Calculated properties

r2SCAN+U shifted to the HSE06 gap gives CaMnO3 (Cmcm) a computed absorption threshold measured from the band-gap energy of 0.46 eV, a direct optical absorption onset E_onset at 10 μm⁻¹ of 2.60 eV, an α_dir(589 nm) of 0.00 per μm and an ideal PCE at 0.5 μm absorber thickness (direct transitions only) of 11.2 %.
r2SCAN shifted to the HSE06 gap predicts that ScTaPt2Sn2 (Pmn21) has a computed absorption threshold measured from the band-gap energy of 0.79 eV, a direct optical absorption onset E_onset at 10 μm⁻¹ of 2.06 eV, an α_dir(589 nm) of 14 per μm and an ideal PCE at 0.5 μm absorber thickness (direct transitions only) of 14.4 %.
r2SCAN shifted to the HSE06 gap gives PtSi64 (R-3m) a computed absorption threshold measured from the band-gap energy of 0.62 eV, a direct optical absorption onset E_onset at 10 μm⁻¹ of 2.74 eV, an α_dir(589 nm) of 2.4 per μm and an ideal PCE at 0.5 μm absorber thickness (direct transitions only) of 16.2 %.
r2SCAN+rVV10 shifted to the HSE06 gap predicts that TlIn2GaSe4 (I222) has a computed absorption threshold measured from the band-gap energy of 1.28 eV, a direct optical absorption onset E_onset at 10 μm⁻¹ of 2.46 eV, an α_dir(589 nm) of 4.1 per μm and an ideal PCE at 0.5 μm absorber thickness (direct transitions only) of 8.4 %.
r2SCAN+U+rVV10 shifted to the HSE06 gap gives MnPuI6 (P-31m) a computed absorption threshold measured from the band-gap energy of 0.15 eV, a direct optical absorption onset E_onset at 10 μm⁻¹ of 1.43 eV, an α_dir(589 nm) of 8.4 per μm and an ideal PCE at 0.5 μm absorber thickness (direct transitions only) of 28.4 %.
r2SCAN+U shifted to the HSE06 gap gives LiMo2O4 (C2/c) a computed absorption threshold measured from the band-gap energy of 0.08 eV, a direct optical absorption onset E_onset at 10 μm⁻¹ of 1.97 eV, an α_dir(589 nm) of 7.4 per μm and an ideal PCE at 0.5 μm absorber thickness (direct transitions only) of 28.8 %.
r2SCAN shifted to the HSE06 gap predicts that Li5NpSe5 (C2/m) has a computed absorption threshold measured from the band-gap energy of 0.06 eV, a direct optical absorption onset E_onset at 10 μm⁻¹ of 1.16 eV, an α_dir(589 nm) of 15 per μm and an ideal PCE at 0.5 μm absorber thickness (direct transitions only) of 28.7 %.
r2SCAN+U shifted to the HSE06 gap predicts that Ba3Cr2O8 (C2) has a computed absorption threshold measured from the band-gap energy of 0.00 eV, a direct optical absorption onset E_onset at 10 μm⁻¹ of 2.50 eV, an α_dir(589 nm) of 0.00 per μm and an ideal PCE at 0.5 μm absorber thickness (direct transitions only) of 10.4 %.
r2SCAN shifted to the HSE06 gap predicts that CsV2O4(IO3)3 (Ima2) has a computed absorption threshold measured from the band-gap energy of 0.03 eV, a direct optical absorption onset E_onset at 10 μm⁻¹ of 3.26 eV, an α_dir(589 nm) of 0.00 per μm and an ideal PCE at 0.5 μm absorber thickness (direct transitions only) of 7.8 %.
r2SCAN shifted to the HSE06 gap predicts that Ca4SnS5 (I4/mmm) has a computed absorption threshold measured from the band-gap energy of 0.00 eV, a direct optical absorption onset E_onset at 10 μm⁻¹ of 1.74 eV, an α_dir(589 nm) of 16 per μm and an ideal PCE at 0.5 μm absorber thickness (direct transitions only) of 25.0 %.
r2SCAN+U shifted to the HSE06 gap predicts that Rb2KMoO4 (C2) has a computed absorption threshold measured from the band-gap energy of 0.61 eV, a direct optical absorption onset E_onset at 10 μm⁻¹ of 5.18 eV, an α_dir(589 nm) of 0.091 per μm and an ideal PCE at 0.5 μm absorber thickness (direct transitions only) of 9.9 %.
r2SCAN+U shifted to the HSE06 gap predicts that Li2AgCrF8 (Cmmm) has a computed absorption threshold measured from the band-gap energy of 0.62 eV, a direct optical absorption onset E_onset at 10 μm⁻¹ of 3.16 eV, an α_dir(589 nm) of 0.00 per μm and an ideal PCE at 0.5 μm absorber thickness (direct transitions only) of 5.8 %.
r2SCAN shifted to the HSE06 gap gives LaNbPt2Sn2 (Pmn21) a computed absorption threshold measured from the band-gap energy of 0.24 eV, a direct optical absorption onset E_onset at 10 μm⁻¹ of 1.54 eV, an α_dir(589 nm) of 65 per μm and an ideal PCE at 0.5 μm absorber thickness (direct transitions only) of 23.9 %.
r2SCAN+rVV10 shifted to the HSE06 gap predicts that C12H8ClNO2S2 (P-1) has a computed absorption threshold measured from the band-gap energy of 0.09 eV, a direct optical absorption onset E_onset at 10 μm⁻¹ of 3.04 eV, an α_dir(589 nm) of 0.00 per μm and an ideal PCE at 0.5 μm absorber thickness (direct transitions only) of 8.9 %.
r2SCAN shifted to the HSE06 gap gives Sr2ZnSnS5 (Cmc21) a computed absorption threshold measured from the band-gap energy of 0.32 eV, a direct optical absorption onset E_onset at 10 μm⁻¹ of 3.07 eV, an α_dir(589 nm) of 1.7 per μm and an ideal PCE at 0.5 μm absorber thickness (direct transitions only) of 23.4 %.
r2SCAN shifted to the HSE06 gap gives LaCu2InO4 (P-3m1) a computed absorption threshold measured from the band-gap energy of 0.77 eV, a direct optical absorption onset E_onset at 10 μm⁻¹ of 4.65 eV, an α_dir(589 nm) of 0.00 per μm and an ideal PCE at 0.5 μm absorber thickness (direct transitions only) of 8.5 %.